DFT results

1. TiRh2Au6 (space group Immm): PET-OMat-S (machine-learned potential) arithmetic mean of the Voigt and Reuss shear moduli 40.41 GPa, VRH Young's modulus 111.2 GPa, highest phonon frequency at q = 0 for the cell used in the calculation 183.0 cm^-1, ν_VRH 0.376, polycrystalline P-wave velocity 3.579 km s⁻¹, aggregate shear-wave velocity V_S 1.597 km s⁻¹
2. Pb3Sn3SSe5 (space group P3m1), Sb replacing Sn (Sb_Sn) (site 2 of 3), substitution level 1/12: hybrid DFT (HSE06) (remark: doubtful) substitutional energy 0.9 eV
3. InGaSTe (space group R3m): r²SCAN+D3(BJ) volume 28 Å³/atom
4. ZrNi8Zn3 (space group P3m1), Cd replacing Zn (Cd_Zn) (next to 12 Ni, 1 Zn and 3 Zr), substitution level 1/9: HISS density of states within about 0.4 eV of the Fermi energy 0.495 states/eV per atom
5. TiBr2I (space group Cmcm): rVV10 density of states within about 0.4 eV of the Fermi energy 1.080 states/eV per atom, largest on-site spin moment 0.132 Bohr magnetons
6. Hf2CrN3 (space group I4/mmm): MS-B86bl (remark: doubtful: it includes the strain energy of another functional's geometry) E_form -1.3 eV/atom
7. (11-20) CaZnSbH surface (space group R-3m), 6.5 Å thick film: hybrid DFT (HSE06) film thickness (nucleus to nucleus) 4.885 angstrom, separation of the closest pair of atoms 1.673 angstrom
8. ScTaAl4 (space group F-43m), neutral Sc antisite on the Al site (Sc_Al), 24 atoms per supercell, pure elements as reference: DFT (PBEsol) ΔE_f 1.4 eV
9. (110) HfNbMn2 surface (space group Fm-3m), 4.3 Å thick film: DFT (r2SCAN) density of states within about 0.2 eV of the Fermi energy 0.854 states/eV per atom, spin polarization near E_F -14.49 %, largest on-site spin moment 2.760 Bohr magnetons
10. (100) TaIr8 surface (space group I4/mmm), 8.2 Å thick film: BLYP vacuum work function 4.1 eV
11. (010) Hg3Se2Te surface (space group Cc), 13.3 Å thick film: DFT (PBEsol) ionization potential 5.1 eV
12. La2Rh3PdSn2 (space group P3m1), Al replacing Sn (Al_Sn) (next to 3 Pd and 3 Rh), substitution level 1/8: DFT (PBEsol) density of states within about 0.4 eV of the Fermi energy 0.596 states/eV per atom